DFT results

At the rev-vdW-DF2 level, the step in which adsorbed CH3OH and adsorbed F react to give adsorbed CH3O and adsorbed HF on Mo(321) shows a O-H distance in the transition state (breaking bond) of 1.23 Å, a H-F distance in the transition state (forming bond) of 1.14 Å, a magnitude of the transition state's imaginary frequency (rigid slab) of 290 cm-1, a net Bader charge on the adsorbate in the transition state of -0.72 e and a zero-point correction to the forward barrier of -0.10 eV.
According to rev-vdW-DF2, the decomposition of surface-bound CHOH to surface-bound HCO and hydrogen adatom on Ru(10-11) has a O-H distance in the transition state (breaking bond) of 1.30 Å, a magnitude of the transition state's imaginary frequency (rigid slab) of 1323 cm-1, a net Bader charge on the adsorbate in the transition state of -0.56 e and a zero-point correction to the forward barrier of -0.21 eV.